DFT results

IrRh3(110) (No. 47), d_slab = 8.8 Å by DFT-PBEsol → surface energy γ 2.52 J m⁻²